Calculated properties

HSE06 + spin-orbit coupling run on O3 S1 Zn4 in I-42m, conduction electrons finished: maximum power factor divided by relaxation time at room temperature = 1.9 ×10¹⁰ W/(m K² s), maximum power factor divided by relaxation time at 600 K = 5.3 ×10¹⁰ W/(m K² s), maximum power factor divided by relaxation time at 900 K = 9.6 ×10¹⁰ W/(m K² s)
HSE06 + spin-orbit coupling run on As1 Ca1 O3 in P-1, conduction electrons finished: maximum power factor divided by relaxation time at room temperature = 8.7 ×10¹⁰ W/(m K² s), maximum power factor divided by relaxation time at 600 K = 16 ×10¹⁰ W/(m K² s), maximum power factor divided by relaxation time at 900 K = 22 ×10¹⁰ W/(m K² s)